Computed values

Task: estimate the r2SCAN meta-GGA result for the (105) surface of DyCo2Ge2 (I4/mmm).
Answer: surface energy 1.44 J/m2

Q: What does r2SCAN meta-GGA give for Li5NbO5 (C2/m)?
A: The density is 3.24 g/cm³, the energy above competing phases is 10 meV/atom and the cohesive energy is 5.03 eV/atom.